When H diffusion along the Σ9 (221)[1-10] symmetric tilt grain boundary in bcc Mo is calculated with DFT (PBEsol) (remark: the same calculation in r2SCAN missed its lab check), the H interstitial migration barrier along [1-10] is 0.54 eV and the H interstitial migration barrier along [11-4] is 0.77 eV.
When a Ga atom (bonded to 4 O; 3.28 Å from the defect) at interstitial H (charge -1; as H on metal; nearest metals Ga at 1.5 Å, Zn at 2.0 Å, Ga at 3.0 Å, Ga at 3.3 Å and Ga at 3.3 Å) in amorphous gallium-zinc oxide (5:1 Ga:Zn) is calculated with r2SCAN meta-GGA (remark: not checked against measurements; a learned potential made the glass; usually not the lowest form at this charge; includes a lasting rearrangement of the glass; without the cell's charged background, about 0.2 eV higher per unit of positive charge; with the core hole its sign may differ), the ΔEB(Ga 1s, initial state) with respect to the pristine-film Ga average is -0.18 eV and the Ga 1s binding energy shift in the initial-state approximation, relative to the same atom without the defect is 0.17 eV.
We ran r2SCAN+rVV10 on rev-vdW-DF2 geometries on an ordered monolayer of the phosphonic acid C10H6F17O3P (R-PO(OH)2 → RPO3H* + ½ H2, R = 1H,1H,2H,2H-perfluorodecyl) on bare NiAl(110) (remark: not checked against measurements; a small difference, which magnifies errors) and found that its energy change per molecule added on taking the packing density from 2.47 to 2.89 per nm² (negative if energy is released) is -3.6 eV and its energy change per molecule added on taking the packing density from 2.89 to 3.46 per nm² (negative if energy is released) is -2.9 eV.
We ran PBE0-D3(BJ)//ωB97X-D3(BJ) on the gas-phase dissociation Mo(CO)5(SMe2) → Mo(CO)4(SMe2) + CO (remark: not checked against measurements) and found that its ΔE_diss(0 K) is 1.64 eV.
When an O atom (bonded to 3 In; 3.67 Å from the defect) at an O vacancy (charge +2; the missing O was bonded to 4 In; nearest metals In at 2.4 Å, In at 2.4 Å, In at 2.6 Å, In at 2.7 Å and Ga at 3.3 Å) in amorphous multicomponent oxide with In, Ga and Zn cations in a mole ratio of 3:2:1 is calculated with r2SCAN meta-GGA (remark: not checked against measurements; a learned potential made the glass; includes a lasting rearrangement of the glass; without the cell's charged background, about 0.2 eV higher per unit of positive charge; with the core hole its sign may differ), the ΔEB(O 1s, initial state) with respect to the pristine-film O average is 0.08 eV and the O 1s binding energy shift in the initial-state approximation, relative to the same atom without the defect is 0.14 eV.
We ran DFT (PBEsol) on a Br interstitial defect (Br_i) in rutile stannic oxide (in the lowest form on its migration path) (remark: a rival form or path lies close; not checked against measurements) and found that its relaxation volume in charge state +1 with the Fermi level at the valence band maximum is 21.0 Å3 and its relaxation volume of the defect with charge +1, electron chemical potential at the CBM is 29.6 Å3.
We ran r2SCAN meta-GGA on an O atom (bonded to 4 Zn; 3.55 Å from the defect) at interstitial H (charge -1; as a hydroxyl; nearest metals Zn at 2.4 Å, Ga at 2.6 Å, Zn at 2.6 Å, Ga at 2.6 Å and Zn at 3.0 Å) in amorphous gallium-zinc oxide (1:2 Ga:Zn) (remark: such values missed their lab check; a learned potential made the glass; metals trap two of the electrons, and in HSE06 such forms are almost never as stable as charge +1) and found that its electric quadrupole coupling constant C_Q of the O-17 nucleus is 1.19 MHz and its quadrupole asymmetry parameter η is 0.79.
We ran r2SCAN+rVV10 on a single C adatom on 1L-MoTe2 (remark: not checked against measurements; one such structure, met by chance) and found that its E_ads (free-atom reference) after it has entered or rearranged the surface is -4.955 eV.
When the aqueous cleavage of the Ge-O bond of Ge(OH)-OGeOH (a cluster model of GeO) by HF2⁻ (3 further explicit waters, etchant at 1 mol/L, associative path) is calculated with ωB97M-V/SMD//B3LYP-D4 (remark: this method missed its lab check), the electronic energy of the pre-reaction complex with respect to the separated reactants is -30.9 kJ mol⁻¹, the electronic energy of intermediate 1 (adduct) referenced to the infinitely separated reactants is -84.3 kJ mol⁻¹, the electronic energy of the second saddle point (H transfer) relative to the separated-reactant asymptote is -68.2 kJ mol⁻¹, the ΔE_elec of INT2 (adduct) vs. separated reactants is -90.9 kJ mol⁻¹, the electronic energy of the third transition state relative to the separated reactants (2 Ge-O bonds form and Ge-O breaks) is -37.6 kJ/mol and the electronic energy ΔE of the product complex referenced to the free reactants is -118.8 kJ mol⁻¹.
We ran r2SCAN+rVV10//rev-vdW-DF2 on MoP(PF3)3* → Mo(PF3)3* + P* on the Mo/N-terminated β-Mo2N(001) surface (remark: this method puts whole depositions too far uphill) and found that its energy of reaction with all species adsorbed separately is 0.11 eV.
When amorphous Ru35Ta65 (melt-quenched, atoms at rest) is calculated with r2SCAN + Kubo-Greenwood on PBEsol geometries (remark: this method missed its lab check on glasses; a learned potential made the glass), the residual electrical resistivity ρ_res is 139 μΩ-cm.
We ran harmonic transition-state theory on rev-vdW-DF2 on the reaction SiCl4* → SiCl3* + Cl* on Si-terminated tetragonal WSi2(112) precovered with 14.5 Si per nm² (1.24 nm² cell) (remark: this method missed its lab check on clean surfaces' barriers; the surface itself rearranges; the search may have missed a lower arrangement of the layer; the saddle is mainly another motion than the bond's breaking) and found that its log10 kb (s⁻¹ per site, unit coverages) at 300 °C is -5.9.
We ran DFT (PBEsol) on Al on Ir's site paired with one Ir vacancy in Al3Ir (P63/mmc) (remark: the same calculation in r2SCAN missed its lab check on diffusion in compounds; its lowest form is Al vacancy plus 2 × Al on Ir's site; a lower path may exist; may depend on the cell's size; may not be converged with the cell's size; the crystal distorts easily, so it may depend on the cell) and found that its activation energy for migration within the ab plane is 3.41 eV, its in-plane (basal) migration barrier Em (reference: lowest metastable intermediate on the path) is 2.93 eV, its saddle-point energy relative to the unreconstructed defect, in the basal plane is 3.13 eV, its migration barrier along c is 3.41 eV, its Em (∥ c) from the lowest metastable minimum on the path is 2.93 eV and its ETS for migration along [001], with the unreconstructed defect as the energy zero is 3.13 eV.
When gaseous InMe3(py) (name: trimethyl(pyridine)indium) is calculated with binary-encounter-Bethe (BEB) theory on G0W0 levels//ωB97X-D3(BJ) (remark: not checked against measurements), the position of the maximum in the electron ionisation cross-section is 72 eV.
When the Langmuir–Hinshelwood step TaBr5* + Al* → TaBr4* + AlBr* on Al-precovered (17.2 Al per nm²), Al-terminated Al3Ta(110) (1.4 nm² cell) is calculated with optB88-vdW//rev-vdW-DF2 (remark: the same calculation in rev-vdW-DF2 missed its lab check on clean surfaces' barriers; the saddle has no imaginary mode on a rigid slab), the ETS − EIS, with the reactants adsorbed separately as the initial state is 0.37 eV.
We ran PBEsol ΔSCF on HSE06 geometries on an O atom (bonded to 1 Zn at 1.91 Å and 2 In at 2.04 to 2.14 Å; 5.2 Å from the defect's centre; 5.3 Å into the amorphous InGaZnO4 from the interface) at a Ga vacancy with added 2 H (charge +2; spin moment 1 μB; 2.3 Å into the amorphous InGaZnO4 from the interface) in a stack of a-HfO2/a-InGaZnO4 stack (remark: atoms' shifts narrowly missed their lab check; one small model of the interface; includes a wider rearrangement of the stack; atoms move off their sites) and found that its initial-state O 1s CLS vs. the mean line of the defect-free a-InGaZnO4 interior is -0.41 eV and its final-state contribution to the O 1s core-level shift relative to the mean line inside defect-free amorphous InGaZnO4 is -0.11 eV.